DFT results

DFT (PBEsol) predicts that Cd₄SSe₃ [Cm] (+2% [010] uniaxial strain) has a harmonic average of the effective mass of holes over crystal directions of 0.187 mₑ, a strain energy E_s of 1.408 meV atom⁻¹ and a uniaxial tensile stress (negative in compression) of 0.876 GPa.
WC predicts that the chromium molybdenum oxide CrMoO₆ [P4mm] (remark: doubtful: it relaxed to a cell whose proportions differ from the given one's by over 8%) has an E_form of -1.7 eV/atom.
DFT (PBEsol) gives Pt8Al2Te [P4/mmm] (on the lattice of Pt8In2Te) a calculated electronic band gap of 0.0 eV.
DFT (PBE) predicts that TaZrSe2 [P-6m2] has a density of 8.183 g cm⁻³, an avg. NN distance r_NN of 2.631 angstrom, a cell length a of 3.365 angstrom, a c lattice constant of 8.902 angstrom and an average Zr-site bond length (8 nearest neighbors) of 3.204 angstrom.
PET-OMat-S (machine-learned potential) gives fcc Fe [Fm-3m] (remark: not the ground state) a Hill shear modulus of 99.34 GPa, a Young's modulus (Voigt–Reuss–Hill average) of 226.9 GPa, an elastic constant C11 of 165.2 GPa, an elastic constant C12 of 75.93 GPa and an elastic constant C44 of 168.4 GPa. Measurements on it find a Young's modulus of 120 GPa (austenite (fcc), 1185 K, dynamic technique), a C11 of 154 GPa (γ (fcc), single crystal, 1428 K, adiabatic, approximate), a C12 of 122 GPa (fcc, 1428 K) and a C44 of 77 GPa (γ (fcc), single crystal, 1428 K, adiabatic, approximate). Measurements on Fe (Im-3m) find a shear modulus of 80 GPa (average value for common material).
DFT (PBE) gives bismuth scandate [P4mm] an E − E(R3c) of 82.47 meV atom⁻¹.
DFT (r2SCAN) gives GeSn₂N₄ [P2₁/m] a cell volume per atom of 15 Å³/atom.
PBE+D3 gives the magnesium zinc oxide MgZnO₂ [P3m1] (-1% equibiaxial strain in (101̄0)) a cell volume per atom of 12 Å³/atom.
PET-OMAD-S (machine-learned potential) gives rock-salt PbSe [Fm-3m] (+2% biaxial strain in the (111) plane, other dimensions held) a strain energy E_s of 6.980 meV atom⁻¹ and a mean biaxial stress (tension positive) of 1.885 GPa.
MACE-MPA-0 (machine-learned potential) predicts that the Co-Rh compound Co₅Rh [Pmm2] has an E_form of 0.0 eV/atom.
rVV10 predicts that FeCl2 [C2/m] (remark: not the ground state) has an average Fe-site bond length (6 nearest neighbors) of 2.486 angstrom.
DFT (PBEsol) predicts that GeSi₃O₈ [C2] ((001) plane strained biaxially by +1%, remaining dimensions unchanged) has an electron effective mass m* of 0.63 mₑ.